{"formula": "beta-Si3N4", "sg": "P63/m", "case": "Si interstitial (Si_{i}), global-minimum configuration found for each charge state", "xc": "r2SCAN meta-GGA", "remark": "not checked against measurements", "lowest diagonal component of the elastic dipole tensor in its principal axes, for charge state +2 and a Fermi level at the valence band edge (positive if it swells the crystal) [eV]": -0.2, "elastic dipole tensor, middle principal component, q = +2, E_F at VBM, positive if the defect expands the lattice [eV]": 9.7, "most positive principal value of the elastic dipole tensor for charge state +2, Fermi level pinned at the VBM (positive for an expansive defect) [eV]": 11.4}
{"formula": "rutile GeO2", "case": "N–vacancy defect pair (N_{O}–V_{O}), global-minimum configuration found for each charge state", "xc": "DD-r²SCAN", "remark": "the supercell may bias an open shell's anisotropy; not checked against measurements", "lowest diagonal component of the elastic dipole tensor in its principal axes, for charge state +2 and a Fermi level at the valence band edge (positive if it swells the crystal) [eV]": -1.8, "elastic dipole tensor, middle principal component, q = +2, E_F at VBM, positive if the defect expands the lattice [eV]": 12.4, "most positive principal value of the elastic dipole tensor for charge state +2, Fermi level pinned at the VBM (positive for an expansive defect) [eV]": 15.4}
{"formula": "C", "sg": "Fd-3m", "case": "As–N defect pair (As_{C}–N_{C}), global-minimum configuration found for each charge state", "xc": "r2SCAN meta-GGA", "minimum principal component of the elastic dipole tensor for q = 0 (positive = expansive) [eV]": 10.2, "P_2 (q = 0), elastic dipole tensor eigenvalue with P_1 ≤ P_2 ≤ P_3 (positive for expansion) [eV]": 31.8, "largest eigenvalue of the defect force-dipole tensor at charge 0 (positive when the defect expands the lattice) [eV]": 64.8}
{"formula": "monoclinic HfO2", "case": "N–Li defect pair (N_{O}–Li_{i}), global-minimum configuration found for each charge state", "xc": "HSE06 hybrid DFT", "remark": "not checked against measurements", "minimum principal component of the elastic dipole tensor for q = 0 (positive = expansive) [eV]": -0.3, "P_2 (q = 0), elastic dipole tensor eigenvalue with P_1 ≤ P_2 ≤ P_3 (positive for expansion) [eV]": 3.4, "largest eigenvalue of the defect force-dipole tensor at charge 0 (positive when the defect expands the lattice) [eV]": 10.4}
{"formula": "hafnon (HfSiO4)", "case": "Cu substitutional on Hf (Cu_{Hf}), global-minimum configuration found for each charge state", "xc": "r2SCAN meta-GGA", "remark": "not checked against measurements", "lowest diagonal component of the elastic dipole tensor in its principal axes, for charge state -3 and a Fermi level at the valence band edge (positive if it swells the crystal) [eV]": 11.7, "elastic dipole tensor, middle principal component, q = -3, E_F at VBM, positive if the defect expands the lattice [eV]": 11.7, "most positive principal value of the elastic dipole tensor for charge state -3, Fermi level pinned at the VBM (positive for an expansive defect) [eV]": 19.7}
{"formula": "bixbyite In2O3", "case": "Re substitutional on In (Re_{In}), global-minimum configuration found for each charge state", "xc": "DD-r²SCAN", "remark": "the supercell may bias an open shell's anisotropy; not checked against measurements", "lowest diagonal component of the elastic dipole tensor in its principal axes, for charge state +3 and a Fermi level at the valence band edge (positive if it swells the crystal) [eV]": 0.1, "elastic dipole tensor, middle principal component, q = +3, E_F at VBM, positive if the defect expands the lattice [eV]": 1.8, "most positive principal value of the elastic dipole tensor for charge state +3, Fermi level pinned at the VBM (positive for an expansive defect) [eV]": 2.6}
{"formula": "2H-AlN", "case": "Ru substitutional on Al (Ru_{Al}), global-minimum configuration found for each charge state", "xc": "DD-r²SCAN", "remark": "the spin is unsure; not checked against measurements", "lowest diagonal component of the elastic dipole tensor in its principal axes, for charge state -1 and a Fermi level at the valence band edge (positive if it swells the crystal) [eV]": -3.9, "elastic dipole tensor, middle principal component, q = -1, E_F at VBM, positive if the defect expands the lattice [eV]": 17.5, "most positive principal value of the elastic dipole tensor for charge state -1, Fermi level pinned at the VBM (positive for an expansive defect) [eV]": 17.5}
{"formula": "hexagonal close-packed Ru", "case": "Hf on a lattice site (Hf_{Ru})", "xc": "r2SCAN meta-GGA", "remark": "the same calculation in PBEsol missed its lab check", "lowest eigenvalue of the elastic dipole tensor (positive for lattice expansion) [eV]": 11.9, "median of the three elastic dipole tensor eigenvalues (positive when the crystal tends to expand) [eV]": 11.9, "maximum eigenvalue of the elastic dipole tensor P_ij (positive = expansive) [eV]": 16.5}